Formula & Space group & Functional & Lowest optical phonon at the zone centre (negative if imaginary) [cm⁻¹] \\
\hline
Cs2PtP2 & Cmcm & DFT (LDA) & 40.50 \\